compound & space group & system & method & remark & result \\
\hline
SnAu$_{2}$InBi & P3m1 & - & r2SCAN meta-GGA & - & N(E) within ~0.4 eV of E$_{F}$ 0.385 states/eV per atom \\
Ba$_{2}$TiSnO$_{6}$ & Fm$\bar{3}$m & - & r2SCAN meta-GGA & - & average volume per atom 13 Å^3/atom \\
Na$_{2}$AuBi & Cmcm & bismuth-site antimony, sublattice concentration 1/8 & r2SCAN meta-GGA & - & lattice parameter along the a axis 9.391 angstrom; b lattice parameter 7.651 angstrom; unit cell dimension c 5.904 angstrom; average distance from the dopant site to its 2 nearest neighbors 2.677 angstrom; change in average atomic volume -0.487 % \\
Pd$_{6}$InSb & P$\bar{6}$m2 & - & GGA-PBEsol & - & N(E) within ~0.4 eV of E$_{F}$ 0.469 states/eV per atom \\
titanium disulfide & R3m & atomically thin sheet, 3-layer slab & rev-vdW-DF2 & doubtful: the smearing may have much effect on the result & valence band maximum below the vacuum level 6.4 eV \\
Hf$_{2}$NbCN$_{2}$ & I4mm & - & optB88-vdW & - & N(E) within ~0.4 eV of E$_{F}$ 0.322 states/eV per atom \\
Cr$_{2}$Co$_{3}$Ni$_{3}$ & Fmmm & - & r2SCAN meta-GGA & doubtful: the cells may be in different spin or electronic states, so their differences needn't come from the stated change & bulk modulus 163 GPa \\
Mo$_{2}$IrNiGe$_{2}$ & P$\bar{4}$m2 & (001) surface, thickness t = 12.6 Å & r2SCAN meta-GGA & - & γ$_{surf}$ 1.4 J/m^2 \\
CdAg$_{5}$Al$_{10}$ & Cm & near configuration & GGA-PBEsol & doubtful: the cells may differ in a second way, such as a distortion that only some of them made, so their differences needn't come from the stated change & pairwise interaction energy ΔE$_{int}$ (positive = repulsive) -0.175 eV \\
PdNiGe & P4/nmm & nickel-site gallium, x_Ga = 12.5% & r2SCAN meta-GGA & - & lattice parameter along the a axis 3.629 angstrom; unit cell dimension c 6.285 angstrom; average distance from the dopant site to its 8 nearest neighbors 2.533 angstrom; change in average atomic volume 2.247 % \\
VW$_{2}$Si$_{6}$ & C222 & (001) surface, thickness t = 12.9 Å & HSE06 hybrid DFT & - & theoretical electronic band gap 0.0 eV \\
Co$_{2}$Sn$_{13}$ & P$\bar{1}$ & tin-site lead (site 1 of 7), sublattice concentration 1/26 & r2SCAN meta-GGA & - & substitution energy 0.2 eV \\
CsLiS & P2$_{1}$/m & - & GGA-PBEsol & doubtful: it relaxed to a cell whose proportions differ from the given one's by over 8% & average volume per atom 34 Å^3/atom \\
In$_{2}$AlGaP$_{2}$As$_{2}$ & P2 & - & r2SCAN meta-GGA & - & polycrystalline transverse sound velocity 2.918 km/s; Debye temperature Θ$_{D}$ from the average sound velocity 334.4 K \\
BiSbIn$_{2}$O$_{6}$ & R3 & - & r2SCAN meta-GGA & - & average volume per atom 15 Å^3/atom \\
Ti5Ga3 & I4/mcm & (101) surface, 4.4 Å film & r2SCAN meta-GGA & - & γ$_{surf}$ 1.8 J/m^2 \\
Pt$_{4}$Ag & C2/m & - & HSE06 hybrid DFT & - & N(E) within ~0.4 eV of E$_{F}$ 0.838 states/eV per atom \\
calcium peroxide & - & thin film exposing the (001) face, around 14 Å in thickness & GGA-PBEsol & - & electron affinity χ 2.1 eV \\
CmPd$_{3}$ & Pm$\bar{3}$m & (111) surface, thickness t = 9.4 Å & GGA-PBEsol & not the ground state & average nearest-neighbor distance 2.819 angstrom; film thickness (nucleus to nucleus) 7.267 angstrom; shortest interatomic distance d$_{min}$ 2.802 angstrom \\
Nb$_{12}$InSb$_{3}$ & Pmmm & neutral interstitial carbon, calculated in a cell of 32 atoms & HSE06 hybrid DFT & doubtful: the average over energy may be far from the value at the Fermi level itself, and can even change the other way & N(E) within ~0.4 eV of E$_{F}$ 0.477 states/eV per atom \\
LaAg$_{2}$Si$_{2}$ & I4/mmm & (100) surface, thickness t = 6.4 Å & HSE06 hybrid DFT & doubtful & N(E) within ~0.2 eV of E$_{F}$ 0.332 states/eV per atom \\
YSiTe$_{3}$ & P$\bar{3}$1m & atomically thin sheet, 3-layer slab & r2SCAN+D3(BJ) & - & energy of cleavage 0.3 J/m^2 \\
stannite Cu$_{2}$HgSnSe$_{4}$ & - & tin-site beryllium, sublattice concentration 1/4 & BEEF-vdW & doubtful: the moment doesn't fit the electron count, so bands are partly filled on this k-mesh & total spin moment per cell 0.880 μB; largest on-site spin moment 0.046 μB \\
(11-20)-oriented RbLi2InCl6 surface & R-3, #148 & 12.7 Å film & GGA-PBEsol & - & γ$_{surf}$ 0.2 J/m^2 \\
Sc5Te2 & Cmcm & neutral Te vacancy (site 1 of 2), 28-atom cell & r2SCAN+SOC & - & N(E) within ~0.4 eV of E$_{F}$ 0.979 states/eV per atom \\
A15 trichromium silicide & - & silicon-site iron, sublattice concentration 1/8 & r2SCAN meta-GGA & - & N(E) within ~0.4 eV of E$_{F}$ 0.672 states/eV per atom; spin polarisation near the Fermi level -2.71 %; total spin moment per cell 3.093 μB; largest on-site spin moment 2.528 μB \\
Mg$_{2}$Sc$_{3}$Zr & P4/mmm & - & vdW-DF-C09 & - & N(E) within ~0.4 eV of E$_{F}$ 1.104 states/eV per atom \\
Ca$_{2}$Pt$_{2}$Ga & P$\bar{1}$ & gallium-site aluminum, sublattice concentration 1/6 & r2SCAN meta-GGA & - & lattice parameter along the a axis 5.669 angstrom; b lattice parameter 5.670 angstrom; unit cell dimension c 7.772 angstrom; average distance from the dopant site to its 4 nearest neighbors 2.505 angstrom; change in average atomic volume 0.184 % \\
calcium orthostannate & Pbam & tin-site rhenium, sublattice concentration 1/4 & GGA-PBEsol & - & total spin moment per cell 2.938 μB; largest on-site spin moment 1.595 μB \\
CaInF$_{6}$ & Fm$\bar{3}$m & - & GGA-PBEsol & - & N(E) within ~0.2 eV of E$_{F}$ 1.677 states/eV per atom; Hill-averaged shear modulus G$_{H}$ 13.56 GPa; Hill-averaged Young's modulus 37.45 GPa; c$_{11}$ 123.0 GPa; c$_{12}$ 16.92 GPa; c$_{44}$ 2.67 GPa \\
Zr$_{4}$NbNi$_{5}$Sn$_{5}$ & R3m & tin-site aluminum (site 5 of 5), sublattice concentration 1/15 & HSE06 hybrid DFT & - & N(E) within ~0.4 eV of E$_{F}$ 0.171 states/eV per atom \\
Sc$_{2}$CrC$_{2}$ & C2/m & scandium-site niobium (4-fold site), sublattice concentration 1/12 & OFR2 & doubtful: it includes the strain energy of another functional's geometry & substitution energy -0.1 eV \\